{"compound": "rutile SnO2", "space_group": "P42/mnm", "system": "S on O's site, charge +1, spin 1/2, about C2v symmetry, nucleus: Sn with 6 O at 2.03 to 2.07 Å, 4.84 Å from the atom with the most spin", "method": "DFT-HSE06", "remark": "this charge is never the stable one", "Voronoi atomic spin population ρ [electrons]": 0.000}
{"compound": "ordered Hf0.5Zr0.5O2", "space_group": "Pc", "system": "(La_Hf + Al_Zr) complex, polar orthorhombic phase, Hf and Zr in alternate (001) planes, charge -1, spin 1/2, about C1 symmetry, nucleus: Hf with 7 O at 2.05 to 2.27 Å, 2.11 Å from the atom with the most spin", "method": "r²SCAN on HSE06 geometries", "remark": "this charge is never the stable one", "Voronoi atomic spin population ρ [electrons]": -0.015}